Compound & Space group & Functional & Formation energy from the elements [eV atom⁻¹] \\
\hline
IrP3O9 & P-6c2 & r2SCAN+rVV10 & -1.93 \\
CuSn2Sb3 & Cc & r2SCAN+rVV10 & 0.03 \\
Hg$_{2}$Cd$_{5}$Zn$_{2}$Te$_{3}$Se$_{6}$ & P1, No. 1 & r2SCAN+rVV10 & -0.56 \\
HgCdTe$_{2}$ & I$\bar{4}$2m, No. 121 & r2SCAN+rVV10 & -0.28 \\
BaBi$_{2}$Te$_{2}$O$_{12}$ & P$\bar{3}$, No. 147 & r2SCAN+rVV10 & -1.27 \\
Cu$_{16}$Ta$_{3}$Nb$_{12}$WO$_{48}$ & P2, No. 3 & DFT-r2SCAN & -2.13 \\
NiGa2 & Fm-3m & DFT-r2SCAN & -0.32 \\
HoPaO4 & P4/mmm & DFT-r2SCAN & -4.05 \\
Y$_{10}$Ga$_{2}$TeS$_{7}$ & Pm, No. 6 & DFT-PBEsol & -1.76 \\
Mg2Pd9Be7 & Cmmm & DFT-r2SCAN & -0.57 \\
La$_{3}$O & P6$_{3}$/mcm, No. 193 & DFT-r2SCAN & -1.43 \\
Ta$_{6}$RhSe$_{2}$ & I4/mmm, No. 139 & rev-vdW-DF2 & -0.39 \\
Ba2Ca3Bi3 & P63/mcm & r2SCAN+rVV10 & -1.02 \\
PbPa$_{2}$O$_{6}$ & P$\bar{3}$1m, No. 162 & r2SCAN+rVV10 & -3.19 \\
RbMnZnAs$_{2}$ & I$\bar{4}$m2, No. 119 & DFT-r2SCAN & -0.55 \\
Ti$_{6}$InGa & Fm$\bar{3}$m, No. 225 & DFT-r2SCAN & -0.24 \\